Simulation summary

single cobalt adatom on Cu(111) whose surface layer is a quarter In by transition-state theory on r2SCAN+rVV10 (remark: not checked against measurements; a lower route may have been missed; the added element's arrangement is assumed; the prefactor is assumed, and may be tenfold off) → single-path rate of place exchange between adatom and surface atom at 25 °C 0.00032 s⁻¹, single-path rate of place exchange between adatom and surface atom at 100 °C 0.52 s⁻¹, single-path rate of place exchange between adatom and surface atom at 250 °C 2400 s⁻¹, single-path rate of place exchange between adatom and surface atom at 400 °C 260000 s⁻¹
single ruthenium adatom on W(110) whose surface layer is a quarter Ge by transition-state theory on PBEsol with r2SCAN+rVV10's prefactor (remark: not checked against measurements; the added element's arrangement is assumed; the prefactor is assumed, and may be tenfold off) → single-path rate of place exchange between adatom and surface atom at 25 °C 4.7e+08 s⁻¹, single-path rate of place exchange between adatom and surface atom at 100 °C 2.5e+09 s⁻¹, single-path rate of place exchange between adatom and surface atom at 250 °C 1.7e+10 s⁻¹, single-path rate of place exchange between adatom and surface atom at 400 °C 4.9e+10 s⁻¹